DFT results

compound & system & theory & remark & result \\
\hline
reaction TiCp2(NH)* → TiCp(NH)* + (Cp)* on N/Ti-terminated TiN(100) & - & RPBE//rev-vdW-DF2 & - & activation barrier from the adsorbed reactant 0.14 eV \\
wurtzite-type GaN containing 8.33 at.% substitutional phosphorus on an anion basis & fully relaxed Ga$_{48}$P$_{4}$N$_{44}$ supercell, single-domain & r²SCAN & not checked against measurements & piezoelectric constant e33 0.64 C/m²; piezoelectric constant e31 -0.33 C/m²; piezoelectric constant e15 -0.23 C/m²; piezoelectric constant e31,f of a clamped film -0.48 C/m² \\